Simulation summary

crystal, space group, method, remark, result
BaGd2Cl8, C2/m, r2SCAN+rVV10, -, minimum gadolinium–chlorine bond distance d_min 2.78 Å; minimum barium–chlorine bond distance d_min 3.13 Å
Ag4Ca2Sr, "Immm, orthorhombic", r²SCAN, -, Sr-4d N(E_F) per eV per Sr atom 0.48; Ca-3d N(E_F) per eV per Ca atom 0.45; Ag-4d N(E_F) per eV per Ag atom 0.026
Y3Cu3Zn8, Immm, r²SCAN, -, E_f -0.33 eV/atom
Zn2Co7Y3, "R-3m, rhombohedral", r²SCAN, -, E_f -0.15 eV/atom
Ru2LaPN, "Cmcm, orthorhombic", r²SCAN, -, ρλ product along the least favorable axis 20.2 ×10⁻¹⁶ Ω m²
SnRhSr, "P4/nmm, tetragonal", r2SCAN+rVV10, -, average QTAIM atomic volume of Sr 21.3 Å3; average QTAIM atomic volume of Rh 21.9 Å3; average QTAIM atomic volume of Sn 33.0 Å3
BiSr2Rb3O6, "C2/m, monoclinic", r2SCAN shifted to the HSE06 gap, -, refractive index at 589 nm normal to the ab plane 1.90; n_a(589 nm) 1.95; refractive index n_b at 589 nm 1.95
K2PaPuSe4, P2/m, r2SCAN+rVV10, -, plasma frequency ω_p 0.73 eV; Fermi-surface rms average of v_F 0.99 ×10⁵ m/s; product of resistivity and mean free path 103 ×10⁻¹⁶ Ω m²; smallest principal plasma frequency 0.50 eV; maximum plasma frequency 0.92 eV; figure of merit ρλ along the optimal transport axis 65.7 ×10⁻¹⁶ Ω m²
Zn2WTi3, "P4/mmm, tetragonal", r²SCAN, "metallic, and in good metals electrons carry most of the heat", carrier thermal conductivity at 300 K according to the Wiedemann–Franz law 20 W/(m·K); B/G ratio 2.32; speed of sound (longitudinal) 5.10 km s⁻¹; transverse sound velocity 2.67 km s⁻¹; mean acoustic wave velocity 2.98 km s⁻¹; Debye characteristic temperature 355 K; κ_min 0.93 W/(m·K)
CuCa3Sr, "Pm-3m, cubic", r²SCAN, -, ε_2^inter(0.5 eV) 35; ε_2^inter(0.75 eV) 32; ε_2^inter(1 eV) 28; ε_2^inter(1.25 eV) 25; ε_2^inter(1.5 eV) 14; ε_2^inter(2 eV) 6.4
Zn2TlRb2F7, "I4/mmm, tetragonal", r²SCAN, -, "calculated smallest direct band-gap energy E_g,dir 5.12 eV; calculated band gap with SOC 4.61 eV"
CeSrRb2Br8, "P2/m, monoclinic", r2SCAN+rVV10 shifted to the HSE06 gap, -, long-wavelength refractive index 1.79; electronic part of the relative permittivity (ε_el) 3.21; index of refraction at 589 nm 2.02; static electronic birefringence 0.043; 589 nm birefringence 0.187; energy at which direct absorption first reaches 1 per micrometre 2.04 eV
C18H9F4N3O4, P-1, r2SCAN+rVV10, -, E_f -0.27 eV/atom
HgTl4F4, "I4/m, tetragonal", r2SCAN+SOC, -, hole-band spin splitting 0.00 meV; valence-band linear Rashba/Dresselhaus spin-splitting coefficient 0.00 eV Å; conduction-band spin splitting 0.00 meV; SOC-induced spin-splitting parameter α (conduction band) 0.00 eV Å
SnFeMn2N, "P4/mmm, tetragonal", r²SCAN, -, manganese 3d occupation number per atom 5.6; DOS-weighted average of E − E_F over occupied Mn 3d states -3.09 eV; iron 3d occupation number per atom 6.6; DOS-weighted average of E − E_F over occupied Fe 3d states -2.92 eV; tin 5s occupation number per atom 1.5; DOS-weighted average of E − E_F over occupied Sn 5s states -8.54 eV
CaPdPtIn, F-43m, r²SCAN, -, Ca-3d N(E_F) per eV per Ca atom 0.25; Pd-4d N(E_F) per eV per Pd atom 0.23; Pt-5d N(E_F) per eV per Pt atom 0.31; In-5s N(E_F) per eV per In atom 0.089; In-5p N(E_F) per eV per In atom 0.59
Hg3CdS4, I-42m, r2SCAN+rVV10 shifted to the HSE06 gap, -, real part of the refractive index at 589 nm with the electric field perpendicular to c 2.74; refractive index n in the crystallographic c direction at λ = 589 nm 2.73
Al4Co5Mn, "P4/mmm, tetragonal", r²SCAN, -, reflectance (λ = 450 nm) 45 %; reflectance (λ = 550 nm) 45 %; reflectance (λ = 633 nm) 46 %; reflectance (λ = 650 nm) 47 %
PtTiP, "P-62m, hexagonal", r²SCAN, -, magnetisation μ_0M 0.050 T; degree of spin polarisation at the Fermi energy -31 %
Au2Mg2Y, "P2_1/m, monoclinic", r²SCAN, -, lightness in the CIE L*a*b* color space 81; a* coordinate in CIELAB color space 3; yellowness (b*) 4; chroma C* 5
CsGdS2, P63/mmc, r2SCAN+rVV10, -, principal EFG component V_zz at the Cs site -17.5 ×10²¹ V/m²; Cs quadrupolar asymmetry parameter η_Q 0.00; Cs quadrupolar coupling magnitude 1.45 MHz; highest ν_NQR(Cs) 0.311 MHz; principal EFG component V_zz at the Gd site 5.45 ×10²¹ V/m²; Gd quadrupolar asymmetry parameter η_Q 0.01
SnGaPt6, "P4/mmm, tetragonal", r²SCAN, -, real part ε_1 of the complex permittivity for 633 nm light 9.8; ε_2 at 633 nm 48
Al5Ir2, "Cccm, orthorhombic", r²SCAN, -, Fermi-level density of states g(E_F) in the presence of SOC 0.23 per eV per atom; cohesive energy with SOC 5.13 eV/atom
BaSrGa2Ge2, P63/mmc, r²SCAN, -, barium 5p occupation number per atom 5.9; DOS-weighted average of E − E_F over occupied Ba 5p states -13.77 eV; gallium 4s occupation number per atom 1.2; DOS-weighted average of E − E_F over occupied Ga 4s states -6.76 eV; gallium 4p occupation number per atom 2.5; DOS-weighted average of E − E_F over occupied Ga 4p states -3.11 eV